DFT results

We ran r2SCAN meta-GGA on amorphous Co49Fe40Hf11 (remark: a learned potential made the glass) and found that its harmonic heat capacity (100 K) is 0.203 J/(g K), its harmonic heat capacity (150 K) is 0.267 J/(g K), its harmonic heat capacity (200 K) is 0.299 J/(g K), its harmonic heat capacity (250 K) is 0.316 J/(g K), its harmonic heat capacity (300 K) is 0.326 J/(g K) and its harmonic heat capacity (400 K) is 0.336 J/(g K). We ran r²SCAN+rVV10 on a-ZrO2-HfO2-SiO2 (19 mol% HfO2 and 8 mol% SiO2, balance ZrO2) (remark: a learned potential made the glass) and found that its harmonic heat capacity (100 K) is 0.161 J/(g K), its harmonic heat capacity (150 K) is 0.251 J/(g K), its harmonic heat capacity (200 K) is 0.322 J/(g K), its harmonic heat capacity (250 K) is 0.375 J/(g K), its harmonic heat capacity (300 K) is 0.414 J/(g K) and its harmonic heat capacity (400 K) is 0.464 J/(g K). We ran r²SCAN+rVV10 on a-HfO2-ZrO2-Y2O3-Sc2O3 (molar ratio 43.9:34.1:12.2:9.8) (remark: a learned potential made the glass) and found that its harmonic heat capacity (500 K) is 0.440 J/(g K) and its harmonic heat capacity (600 K) is 0.454 J/(g K). When a-Ta2O5-HfO2-Y2O3 (molar ratio 33.3:48.5:18.2) is calculated with r²SCAN+rVV10 (remark: a learned potential made the glass), the harmonic heat capacity (100 K) is 0.132 J/(g K), the harmonic heat capacity (150 K) is 0.194 J/(g K), the harmonic heat capacity (200 K) is 0.242 J/(g K), the harmonic heat capacity (250 K) is 0.278 J/(g K), the harmonic heat capacity (300 K) is 0.305 J/(g K) and the harmonic heat capacity (400 K) is 0.339 J/(g K). We ran r²SCAN+rVV10 on a-Al0.8Ca0.2O0.69N0.48 (remark: a learned potential made the glass) and found that its harmonic heat capacity (500 K) is 0.963 J/(g K) and its harmonic heat capacity (600 K) is 1.01 J/(g K). We ran r²SCAN+rVV10 on a-HfO2-SiO2-La2O3 (molar ratio 55.9:32.4:11.7) (remark: a learned potential made the glass) and found that its harmonic heat capacity (100 K) is 0.143 J/(g K), its harmonic heat capacity (150 K) is 0.210 J/(g K), its harmonic heat capacity (200 K) is 0.262 J/(g K), its harmonic heat capacity (250 K) is 0.302 J/(g K), its harmonic heat capacity (300 K) is 0.333 J/(g K) and its harmonic heat capacity (400 K) is 0.374 J/(g K). When a-SiO2-Al2O3-ZrO2-B2O3 (molar ratio 50.9:13.9:27.9:7.3) is calculated with r²SCAN+rVV10 (remark: a learned potential made the glass), the harmonic heat capacity (100 K) is 0.237 J/(g K), the harmonic heat capacity (150 K) is 0.369 J/(g K), the harmonic heat capacity (200 K) is 0.479 J/(g K), the harmonic heat capacity (250 K) is 0.569 J/(g K), the harmonic heat capacity (300 K) is 0.642 J/(g K) and the harmonic heat capacity (400 K) is 0.749 J/(g K). When a-Ge37Te30S19Se14 is calculated with r²SCAN+rVV10 (remark: a learned potential made the glass), the harmonic heat capacity (500 K) is 0.296 J/(g K) and the harmonic heat capacity (600 K) is 0.298 J/(g K).